## 0.5 ML O(3-fold hollow)/W(110)-(2×1), surface W atom (bonded to H, O and 10 W, and to O of the adsorbate; 1.1 Å below the adsorbate-free surface's top heavy atom) beside the adsorbed product of the step H2O → OH* + H* (H2O dissociates at a bond to H), θ = 0.88 nm⁻²
r²SCAN ΔSCF on r²SCAN+rVV10 geometries results
remark: its lab check passed, but had no case like this; the product may have lower forms
core-level W 4f7/2 binding energy (from the Fermi level, calibrated to one measured line): 31.76 eV
core-level W 4f7/2 binding-energy shift (relative to the substrate's own line): 0.37 eV
initial-state part of the W 4f7/2 shift (relative to the substrate's own line): 0.49 eV
final-state (screening) part of the W 4f7/2 shift (relative to the substrate's own line): -0.12 eV